According to r2SCAN, LuAlSi (Cmcm) has a resistivity rise at 300 K of 0.39 % per K, a resistivity at 77 K of 1.8 μΩ cm, a resistivity of 8nm wire along best of three axes at 300 K of 24 μΩ cm, a current weighted mean free path at 300 K of 14 nm, a Drude lifetime at 300 K of 17 fs and an electronic thermal conductivity by Wiedemann Franz at 300 K of 51 W/(m K).
At the r2SCAN level, L12 ZrIr3 (Pm-3m) shows a resistivity rise at 300 K of 0.36 % per K, a resistivity at 77 K of 1.5 μΩ cm, a resistivity of 8nm wire along best of three axes at 300 K of 20 μΩ cm, a current weighted mean free path at 300 K of 11 nm, a Drude lifetime at 300 K of 13 fs and an electronic thermal conductivity by Wiedemann Franz at 300 K of 78 W/(m K).
At the r2SCAN level, LuAu4 (I4/m) shows a resistivity rise at 300 K of 0.34 % per K, a resistivity at 77 K of 2.4 μΩ cm, a resistivity of 8nm wire along best of three axes at 300 K of 25 μΩ cm, a current weighted mean free path at 300 K of 16 nm, a Drude lifetime at 300 K of 16 fs and an electronic thermal conductivity by Wiedemann Franz at 300 K of 67 W/(m K).
At the r2SCAN level, MoNiP (P-62m) shows a resistivity rise at 300 K of 0.39 % per K, a resistivity at 77 K of 11 μΩ cm, a resistivity of 8nm wire along best of three axes at 300 K of 120 μΩ cm, a current weighted mean free path at 300 K of 2.5 nm, a Drude lifetime at 300 K of 7.1 fs and an electronic thermal conductivity by Wiedemann Franz at 300 K of 7.7 W/(m K).